LDA predicts that a sheet of SnPbSSe (both in-plane lattice constants changed by +0.75%) has an average electron effective mass of 0.13 mₑ.
MS2 predicts that RbSrBr2I (space group P4/mmm, no. 123) has an average electron effective mass of 0.41 mₑ.
GFN1-xTB (tight binding) predicts that 39R-silicon carbide ((0001)-plane biaxial strain: +4.5%, cell clamped out of plane) has an average electron effective mass of 0.69 mₑ. Measurements on unstrained SiC (6H, P63mc) find an electron mass of 0.69 m_e.
PBE gives Ba2TiSnO6 (space group Pmm2, no. 25) (biaxially strained by +2.4% in the (100) plane) an average electron effective mass of 0.34 mₑ.
r²SCAN+rVV10 predicts that LuInGa2O6 (space group P-3m1) has an average electron effective mass of 0.30 mₑ.
RPBE gives InSc3O6 (space group Cm, no. 8) an average electron effective mass of 0.64 mₑ.
PBE+D3(BJ) gives RbAu3S2 (space group C2/m) an average electron effective mass of 0.38 mₑ.
r2SCAN gives BST50 (BaSrTi2O6) (space group P4/mmm, no. 123) ((110)-plane biaxial strain: -1.5%, cell clamped out of plane) an average electron effective mass of 0.61 mₑ.